Mg2Hg4S4TeSe (Cm)
functional: HSE06
mean Hg–neighbor distance (4 nearest neighbors): 2.622 angstrom